Simulation summary

* orthorhombic Zn4Zr (Imma): r2SCAN interband contribution to ε2 at 3 eV 13, interband contribution to ε2 at 5 eV 12
* monoclinic O6Pb2SbTm (C2/c): HSE06 (remark: 4f levels left out) calculated smallest direct gap 3.93 eV
* triclinic C16H34Cu2N8O2PtS4 (P-1): r2SCAN+rVV10 saturation magnetic polarisation Js 0.036 T
* tetragonal O12PuRb4U3 (I4/mmm): r2SCAN+U shifted to the HSE06 gap static refractive index n(0) 2.05, ε_inf 4.22, refractive index n (λ = 589 nm) 2.12, long-wavelength refractive-index anisotropy 0.003, double refraction for 589 nm light 0.005, Abbe value 21
* rhombohedral C2NbSc2 (R-3m): r2SCAN normalized volume derivative of the magnetic moment, (V/M)(dM/dV) -0.57, bulk modulus 125 GPa
* Gd5Si3C (P63/mcm): r2SCAN atomic volume 23 Å3/atom
* CoRh6Pd (C2/m): r2SCAN Rh–Rh nearest-neighbor distance 2.61 Å, nearest-neighbour bond length d(Co–Rh) 2.63 Å, nearest-neighbour bond length d(Rh–Pd) 2.69 Å
* monoclinic NbRu4Ta5 (C2/m): r2SCAN R(450 nm) 59 %, R(550 nm) 60 %, R(633 nm) 60 %, R(650 nm) 60 %